Computed values

| Crystal | Symmetry | System | Functional | Remark | Result |
|---|---|---|---|---|---|
| HfTiS4 | P21 | - | DFT (r2SCAN) | - | electron effective mass 0.77 m_0 |
| Zr₄YO₉ | P1, no. 1 | neutral vacant O site (Va_O) (site 9 of 9), calculated in a cell of 28 atoms | hybrid DFT (HSE06) | - | density of electronic states g(E) within roughly 0.4 eV on either side of the Fermi level 0.022 states/eV per atom |
| AlTi₅Sb₂ | I4/mcm, no. 140 | (101) surface plane, t_film = 6.9 Å | hybrid DFT (HSE06) | - | density of electronic states g(E) within roughly 0.2 eV on either side of the Fermi level 0.580 states/eV per atom |
| Ga₁₁ScGe₆O₃₀ | P1, no. 1 | - | MACE-MPA-0 (machine-learned potential) | - | atomic volume 11.6 Å3/atom |
| InAlPSb | P3m1 | (11-20) surface, 6.3 Å film | hybrid DFT (HSE06) | - | ionization energy 5.45 eV |
| SnCsF₂Br | Cm, no. 8 | neutral interstitial Li atom (Liᵢ), calculated in a cell of 35 atoms | hybrid DFT (HSE06) | - | theoretical widest gap in the density of states around E_F 2.041 eV; theoretical gap between the highest occupied and lowest unoccupied levels 1.447 eV; M_tot per cell 1 μB; maximum site-projected spin moment 0.102 μB |
| Hg₅Mn₂ | P4/mbm, no. 127 | (100) surface plane, t_film = 14.6 Å | r2SCAN+rVV10 | - | theoretical energy band gap 0.00 eV |
| ZnHg₃S₄ | Cm, no. 8 | (010) surface plane, t_film = 6.1 Å | DFT (r2SCAN) | - | surface energy σ 0.32 J m-2 |
| Cd₄Pt | I4/m, no. 87 | - | DFT (r2SCAN) | - | theoretical energy band gap 0.00 eV |
| TiLu₂MgO₆ | P2₁/c, no. 14 | Sc replacing Ti (Sc_Ti), 1 in every 4 substituted | hybrid DFT (HSE06) | doubtful: the cell isn't fully relaxed | energy of substitution 3.02 eV |
| Zn₃HgTe₄ | R3m, no. 160 | Al replacing Zn (Al_Zn) (site 3 of 3), 16.7% Al doping | hybrid DFT (HSE06) | - | theoretical gap between the highest occupied and lowest unoccupied levels 0.000 eV |
| Zn₂Ag₂Ba | I4/mmm, no. 139 | - | WC | without LO-TO splitting | highest phonon wavenumber at q = 0 (without LO–TO splitting) 183 cm-1 |
| Nb₂Ta₅N₇ | P-6m2, no. 187 | - | PET-OMAD-S (machine-learned potential) | - | shear modulus (VRH average) 195.5 GPa; VRH-averaged elastic modulus E 484.3 GPa; elastic stiffness c11 548.7 GPa; elastic stiffness c12 178.1 GPa; elastic stiffness c13 159.8 GPa; elastic stiffness c33 694.5 GPa |
| Mg2Cd3SSe4 | R3m | (11-20) surface, 4.2 Å film | DFT (PBEsol) | - | theoretical E_g^dir 2.362 eV |
| kyanite (Al₂SiO₅) | - | Zn replacing Al (Zn_Al) (site 2 of 4), 1 in every 8 substituted | DFT (r2SCAN) | - | a-axis length 5.633 Å; b-axis length 7.170 Å; c-axis length 7.853 Å; average distance from the impurity site to the 6 nearest atoms 2.025 Å; relative change in volume per atom 1.943 % |
| SrMg2Ti2O7 | Imm2 | neutral Mg-on-Ti antisite, 24-atom cell | DFT (PBEsol) | doubtful: the moment doesn't fit the electron count, so bands are partly filled on this k-mesh | M_tot per cell 1.875 μB; maximum site-projected spin moment 0.353 μB |